Calculated properties

compound & case & functional & remark & quadrupole coupling C_Q of ⁶⁷Zn [MHz] \\
\hline
a-InGaZnO$_4$ cooled at a rate of 270 × 10¹² K/s & Zn atom (bonded to 4 O at 1.93 to 2.00 Å), pristine, quenched model 4 & LAK on r2SCAN geometries & such values missed their lab check; a learned potential made the glass & 32.7 \\